First-principles data

* ScTiGa$_6$ (P4/mmm): r2SCAN mean Bader basin volume (Sc) 11.0 Å³, mean Bader basin volume (Ti) 11.3 Å³, mean Bader basin volume (Ga) 17.7 Å³
* Hf3Nb2Ga3 (P63/mcm): r2SCAN mean Bader basin volume (Hf) 17.4 Å³, mean Bader basin volume (Nb) 16.5 Å³, mean Bader basin volume (Ga) 20.6 Å³
* NaInI$_2$ (R3m): r²SCAN+rVV10 mean Bader basin volume (Na) 10.2 Å³, mean Bader basin volume (In) 33.2 Å³, mean Bader basin volume (I) 51.8 Å³
* Fe2IrGa (P4/mmm): r2SCAN mean Bader basin volume (Fe) 10.9 Å³, mean Bader basin volume (Ir) 19.1 Å³, mean Bader basin volume (Ga) 11.7 Å³
* Sr$_2$MgPt$_3$Al$_4$ (P$\bar{4}$m2): r2SCAN mean Bader basin volume (Sr) 18.2 Å³, mean Bader basin volume (Mg) 7.0 Å³, mean Bader basin volume (Pt) 37.1 Å³, mean Bader basin volume (Al) 12.6 Å³
* K$_2$AgGa$_3$F$_{12}$ (R$\bar{3}$m): r2SCAN mean Bader basin volume (K) 22.2 Å³, mean Bader basin volume (Ag) 18.6 Å³, mean Bader basin volume (Ga) 6.4 Å³, mean Bader basin volume (F) 14.7 Å³
* KLiLaTe$_4$ (P4/nmm): r²SCAN+rVV10 mean Bader basin volume (K) 21.9 Å³, mean Bader basin volume (Li) 3.9 Å³, mean Bader basin volume (La) 22.4 Å³, mean Bader basin volume (Te) 42.3 Å³
* Zr$_2$Fe$_3$Ni$_4$ (C2/m): r2SCAN mean Bader basin volume (Zr) 13.3 Å³, mean Bader basin volume (Fe) 12.5 Å³, mean Bader basin volume (Ni) 13.9 Å³
* TiMnPtGa (F$\bar{4}$3m): r2SCAN mean Bader basin volume (Ti) 9.9 Å³, mean Bader basin volume (Mn) 12.9 Å³, mean Bader basin volume (Pt) 22.3 Å³, mean Bader basin volume (Ga) 13.7 Å³
* C$_6$H$_4$AgNO$_2$ (P2$_1$/c): r²SCAN+rVV10 mean Bader basin volume (Ag) 22.3 Å³, mean Bader basin volume (C) 8.7 Å³, mean Bader basin volume (O) 15.5 Å³, mean Bader basin volume (N) 12.7 Å³, mean Bader basin volume (H) 5.4 Å³
* TaV$_5$C$_4$ (C2/m): r2SCAN mean Bader basin volume (Ta) 10.0 Å³, mean Bader basin volume (V) 10.8 Å³, mean Bader basin volume (C) 11.0 Å³
* RbLaTiS$_4$ (P2$_1$/m): r²SCAN+rVV10 mean Bader basin volume (Rb) 28.6 Å³, mean Bader basin volume (La) 21.4 Å³, mean Bader basin volume (Ti) 9.8 Å³, mean Bader basin volume (S) 33.7 Å³
* CaMgPd (P$\bar{6}$2m): r2SCAN mean Bader basin volume (Ca) 14.7 Å³, mean Bader basin volume (Mg) 9.6 Å³, mean Bader basin volume (Pd) 42.6 Å³
* Ti3Zn7 (C2/m): r2SCAN mean Bader basin volume (Ti) 11.6 Å³, mean Bader basin volume (Zn) 16.0 Å³
* Zr$_2$RhIr$_3$Si$_4$ (P$\bar{4}$m2): r2SCAN mean Bader basin volume (Zr) 14.2 Å³, mean Bader basin volume (Rh) 18.0 Å³, mean Bader basin volume (Ir) 24.4 Å³, mean Bader basin volume (Si) 9.3 Å³
* BiPCl (C2/m): r²SCAN+rVV10 mean Bader basin volume (Bi) 25.0 Å³, mean Bader basin volume (P) 23.4 Å³, mean Bader basin volume (Cl) 30.5 Å³
* CrPd$_{14}$In (P4/mmm): r2SCAN mean Bader basin volume (Cr) 10.8 Å³, mean Bader basin volume (Pd) 15.5 Å³, mean Bader basin volume (In) 13.8 Å³
* La2PtGe2 (C2/m): r2SCAN mean Bader basin volume (La) 23.2 Å³, mean Bader basin volume (Pt) 26.8 Å³, mean Bader basin volume (Ge) 25.1 Å³
* La$_5$PtAg$_4$ (P4/mmm): r2SCAN mean Bader basin volume (La) 24.1 Å³, mean Bader basin volume (Pt) 29.9 Å³, mean Bader basin volume (Ag) 30.2 Å³
* RuIrGaAl (Pmmm): r2SCAN mean Bader basin volume (Ru) 18.2 Å³, mean Bader basin volume (Ir) 20.8 Å³, mean Bader basin volume (Ga) 10.1 Å³, mean Bader basin volume (Al) 4.5 Å³
* lead(IV) sulfide (Pa$\bar{3}$): r²SCAN+rVV10 mean Bader basin volume (Pb) 25.7 Å³, mean Bader basin volume (S) 28.0 Å³
* sodium yttrium borohydride (Cmcm): r2SCAN mean Bader basin volume (Na) 10.6 Å³, mean Bader basin volume (Y) 13.6 Å³, mean Bader basin volume (B) 4.0 Å³, mean Bader basin volume (H) 11.2 Å³
* ScAg$_2$ (Cmcm): r2SCAN mean Bader basin volume (Sc) 11.6 Å³, mean Bader basin volume (Ag) 22.4 Å³
* Ca$_2$Au$_5$Ga$_3$ (Cmc2$_1$): r2SCAN mean Bader basin volume (Ca) 13.2 Å³, mean Bader basin volume (Au) 24.7 Å³, mean Bader basin volume (Ga) 15.8 Å³
* Y3Nb3Ru10B4 (Amm2): r2SCAN mean Bader basin volume (Y) 13.0 Å³, mean Bader basin volume (Nb) 13.1 Å³, mean Bader basin volume (Ru) 17.2 Å³, mean Bader basin volume (B) 8.2 Å³
* Fr$_2$NpS$_3$ (C2/c): r²SCAN+rVV10 mean Bader basin volume (Fr) 45.1 Å³, mean Bader basin volume (Np) 21.8 Å³, mean Bader basin volume (S) 37.4 Å³
* Hf3Ir2Zn (Cmmm): r2SCAN mean Bader basin volume (Hf) 13.4 Å³, mean Bader basin volume (Ir) 23.9 Å³, mean Bader basin volume (Zn) 16.8 Å³
* Zr$_4$Zn$_2$In$_5$ (P2/m): r2SCAN mean Bader basin volume (Zr) 17.4 Å³, mean Bader basin volume (Zn) 18.1 Å³, mean Bader basin volume (In) 24.7 Å³
* NbTeBr$_3$ (P2/c): r²SCAN+rVV10 mean Bader basin volume (Nb) 13.6 Å³, mean Bader basin volume (Te) 35.7 Å³, mean Bader basin volume (Br) 32.9 Å³
* VCrAs4 (No. 8): r2SCAN mean Bader basin volume (V) 9.8 Å³, mean Bader basin volume (Cr) 10.5 Å³, mean Bader basin volume (As) 19.2 Å³
* SrMgGa$_3$ (I$\bar{4}$m2): r2SCAN mean Bader basin volume (Sr) 19.8 Å³, mean Bader basin volume (Mg) 7.3 Å³, mean Bader basin volume (Ga) 27.6 Å³
* Li$_2$TlBr$_3$ (P$\bar{4}$m2): r²SCAN+rVV10 mean Bader basin volume (Li) 3.8 Å³, mean Bader basin volume (Tl) 30.1 Å³, mean Bader basin volume (Br) 40.6 Å³